First-principles data

crystal & case & method & remark & apparent activation energy relative to the gas-phase reactant [eV] \\
\hline
reaction O2* → 2 O* on Ru(0001) precovered with 1.3 chd per nm² & 1.59 nm² cell, chd: 1,3-cyclohexadiene & rev-vdW-DF2 & this method missed its lab check on clean surfaces' barriers; the search may have missed a lower arrangement of the layer; any barrier to entering the layer is left out; the saddle is mainly another motion than the bond's breaking & -2.34 \\
the reaction Mo(C6H6)2* → Mo(cyclo[CCHCHCHCHCH])(C6H6)* + H* on Mo(110) precovered with 11.4 O per nm² & 1.75 nm² cell & rev-vdW-DF2 & this method missed its lab check on clean surfaces' barriers; the layer has a lower arrangement that the search missed; the barrier may be too high, as the path starts above the reactants' lowest state; the layer rearranges into a higher form than its reference, and a lower one may exist & -0.58 \\
dissociation of adsorbed RhCl(CO)2 into adsorbed Rh(CO)2 and Cl on CO-precovered Rh(111) (7.9 CO per nm²) & supercell area of 1.01 nm² & optB88-vdW//rev-vdW-DF2 & the same calculation in rev-vdW-DF2 missed its lab check on clean surfaces' barriers; the barrier may be too high, as the path starts above the reactants' lowest state; the layer rearranges into a higher form than its reference, and a lower one may exist; any barrier to entering the layer is left out & -1.99 \\
reaction Ir(acac)3* → Ir(acac)2* + acac* on Ir(111) precovered with 1.2 acac per nm² & 1.61 nm² cell, acac: acetylacetonate & r2SCAN+rVV10//rev-vdW-DF2 & the same calculation in rev-vdW-DF2 missed its lab check on clean surfaces' barriers; the barrier may be far too high, as the path may not begin at the reactant's lowest pose; any barrier to entering the layer is left out; DFT didn't follow the whole path & -1.17 \\